Computed values

With rev-vdW-DF2, we obtain for an adlayer of dmbd on Ru(10-11) (1.59 nm² cell, dmbd: 2,3-dimethylbutadiene) a work function (0.6 per nm²) of 4.58 eV, a mean Bader charge per adsorbate (0.6 per nm²) of -0.40 e, a work function (1.3 per nm²) of 3.98 eV, a mean Bader charge per adsorbate (1.3 per nm²) of -0.54 e, a work function (1.9 per nm²) of 3.81 eV and a mean Bader charge per adsorbate (1.9 per nm²) of -0.50 e.